DFT results

Formula  Space group  Method  Remark  Energy of mixing ΔE_mix (reference states: V9Se8 and V9Te8, both in space group P1) [meV atom⁻¹]
V9Te7Se  P1  DFT (r2SCAN)  doubtful: it includes the strain energy of another functional's geometry  4.716